Calculations on gold in an interstitial position in wurtzite AlN (charge +1, no free-carrier scattering, 1e20 defects/cm³, averaged over directions) with PBEsol (partly with r2SCAN force constants) + T-matrix and Boltzmann transport (remark: the same calculation in r2SCAN missed its lab check on dopants that give free carriers; the defect's scattering is probably a little low; rough, as an atom is too loosely held to be harmonic) yield a relative lowering of the 300 K lattice thermal conductivity of 76 % and a 300 K thermal resistivity rise due to defects of 10 m K/kW.
Calculations on zinc in an interstitial position in B3 AlP (charge +2, no free-carrier scattering, 1e20 defects/cm³) with HSE06 (partly with r2SCAN force constants) + T-matrix and Boltzmann transport (remark: the same calculation in r2SCAN missed its lab check on dopants that give free carriers; the defect's scattering is probably a little low) yield a relative lowering of the 300 K lattice thermal conductivity of 59 % and a 300 K thermal resistivity rise due to defects of 13 m K/kW.
Calculations on palladium in an interstitial position in diamond cubic Si (Fd-3m) (neutral, 1e20 defects/cm³) with HSE06 (partly with r2SCAN force constants) + T-matrix and Boltzmann transport (remark: the same calculation in r2SCAN missed its lab check; rough, as an atom is too loosely held to be harmonic) yield a relative lowering of the 300 K lattice thermal conductivity of 63 % and a 300 K thermal resistivity rise due to defects of 9.7 m K/kW.
Calculations on nickel incorporated on the gallium sublattice in zinc blende AsGa (neutral, 3 unpaired electrons, 1e20 defects/cm³) with HSE06 (partly with r2SCAN force constants) + T-matrix and Boltzmann transport (remark: the same calculation in r2SCAN missed its lab check; leaves out scattering by the defect's spin or reorientation; from a small supercell, whose images affect the defect strongly) yield a relative lowering of the 300 K lattice thermal conductivity of 37 % and a 300 K thermal resistivity rise due to defects of 13 m K/kW.
Calculations on silicon incorporated on the oxygen sublattice in bixbyite In₂O₃ (Ia-3) (charge +4, Si relaxed off the site, like an interstitial beside a vacancy, no free-carrier scattering, 1e20 defects/cm³) with HSE06 (partly with r2SCAN force constants) + T-matrix and Boltzmann transport (remark: the same calculation in r2SCAN missed its lab check on dopants that give free carriers; the defect's scattering is probably a little low) yield a relative lowering of the 300 K lattice thermal conductivity of 50 % and a 300 K thermal resistivity rise due to defects of 77 m K/kW.
Calculations on interstitial Cr in zinc-blende GeSi (F-43m) (ordered model, charge +1, 5 unpaired electrons, no free-carrier scattering, 1e20 defects/cm³) with r2SCAN + T-matrix and Boltzmann transport (remark: this method missed its lab check on dopants that give free carriers; leaves out scattering by the defect's spin or reorientation; the real, disordered material conducts heat much less well) yield a relative lowering of the 300 K lattice thermal conductivity of 53 % and a 300 K thermal resistivity rise due to defects of 8.7 m K/kW.
With HSE06 (partly with r2SCAN force constants) + T-matrix and Boltzmann transport, we obtain for In on Zn's site in ZnTe (F-43m) (charge +1, no free-carrier scattering, 1e20 defects/cm³) (remark: the same calculation in r2SCAN missed its lab check on dopants that give free carriers; the defect's scattering is probably a little low; the change in the bonds probably reaches beyond the atoms calculated) a relative lowering of the 300 K lattice thermal conductivity of 11 % and a 300 K thermal resistivity rise due to defects of 7.2 m K/kW.
Calculations on aluminum in an interstitial position in zinc blende InP (F-43m) (charge +2, 1 unpaired electron, no free-carrier scattering, 1e20 defects/cm³) with HSE06 (partly with r2SCAN force constants) + T-matrix and Boltzmann transport (remark: the same calculation in r2SCAN missed its lab check on dopants that give free carriers; the defect's scattering is probably a little low; leaves out scattering by the defect's spin or reorientation) yield a relative lowering of the 300 K lattice thermal conductivity of 59 % and a 300 K thermal resistivity rise due to defects of 20 m K/kW.
Calculations on Fe on Si's site in 4H-SiC (P63mc) (4H polytype, hexagonal (h) Si site, charge +2, 2 unpaired electrons, no free-carrier scattering, 1e20 defects/cm³, averaged over directions) with PBEsol (partly with r2SCAN force constants) + T-matrix and Boltzmann transport (remark: the same calculation in r2SCAN missed its lab check on dopants that give free carriers; the defect's scattering is probably a little low; leaves out scattering by the defect's spin or reorientation; from a small supercell, whose images affect the defect strongly; sensitive to a small gap between the defect's levels) yield a relative lowering of the 300 K lattice thermal conductivity of 48 % and a 300 K thermal resistivity rise due to defects of 2.2 m K/kW.
With r2SCAN + T-matrix and Boltzmann transport, we obtain for copper in an interstitial position in rutile O₂Sn (charge +2, 1 unpaired electron, no free-carrier scattering, 1e20 defects/cm³, averaged over directions) (remark: this method missed its lab check on dopants that give free carriers; the defect's scattering is probably a little low; leaves out scattering by the defect's spin or reorientation) a relative lowering of the 300 K lattice thermal conductivity of 37 % and a 300 K thermal resistivity rise due to defects of 12 m K/kW.
Calculations on chlorine incorporated on the nitrogen sublattice in BN (F-43m) (neutral, 1e20 defects/cm³) with HSE06 (partly with r2SCAN force constants) + T-matrix and Boltzmann transport (remark: the same calculation in r2SCAN missed its lab check; from a small supercell, whose images affect the defect strongly) yield a relative lowering of the 300 K lattice thermal conductivity of 57 % and a 300 K thermal resistivity rise due to defects of 1.5 m K/kW.
With PBEsol (partly with r2SCAN force constants) + T-matrix and Boltzmann transport, we obtain for Mn on In's site in ZnInGaO4 (R3m) (ordered model, charge +1, 3 unpaired electrons, no free-carrier scattering, 1e20 defects/cm³, averaged over directions) (remark: the same calculation in r2SCAN missed its lab check on dopants that give free carriers; the defect's scattering is probably a little low; leaves out scattering by the defect's spin or reorientation; the change in the bonds probably reaches beyond the atoms calculated; the real, disordered material conducts heat much less well; probably a little high, from the phonon mesh) a relative lowering of the 300 K lattice thermal conductivity of 11 % and a 300 K thermal resistivity rise due to defects of 5.2 m K/kW.
With r2SCAN + T-matrix and Boltzmann transport, we obtain for sulfur incorporated on the nitrogen sublattice in beta-N₄Si₃ (2c (on the threefold axis) N site, charge -1, no free-carrier scattering, 1e20 defects/cm³, averaged over directions) (remark: this method missed its lab check on dopants that give free carriers; the defect's scattering is probably a little low; this method makes the pure crystal's conductivity far too high; a defect's relative effect may be much too large) a relative lowering of the 300 K lattice thermal conductivity of 50 %.
With r2SCAN + T-matrix and Boltzmann transport, we obtain for substitutional chromium in C (Fd-3m) (charge +1, 1 unpaired electron, no free-carrier scattering, 1e20 defects/cm³) (remark: this method missed its lab check on dopants that give free carriers; leaves out scattering by the defect's spin or reorientation; rough, as its electronic state depends on the k-points; sensitive to a small gap between the defect's levels) a relative lowering of the 300 K lattice thermal conductivity of 80 % and a 300 K thermal resistivity rise due to defects of 1.7 m K/kW.
With r2SCAN + T-matrix and Boltzmann transport, we obtain for phosphorus in an interstitial position in alpha-GaN (neutral, 1 unpaired electron, 1e20 defects/cm³, averaged over directions) (remark: this method missed its lab check; leaves out scattering by the defect's spin or reorientation) a relative lowering of the 300 K lattice thermal conductivity of 59 % and a 300 K thermal resistivity rise due to defects of 6.0 m K/kW.
With HSE06 (partly with r2SCAN force constants) + T-matrix and Boltzmann transport, we obtain for tin incorporated on the arsenic sublattice in zinc blende AsIn (F-43m) (charge +1, 2 unpaired electrons, no free-carrier scattering, 1e20 defects/cm³) (remark: the same calculation in r2SCAN missed its lab check on dopants that give free carriers; the defect's scattering is probably a little low; leaves out scattering by the defect's spin or reorientation; rough, as its electronic state depends on the k-points) a relative lowering of the 300 K lattice thermal conductivity of 53 % and a 300 K thermal resistivity rise due to defects of 42 m K/kW.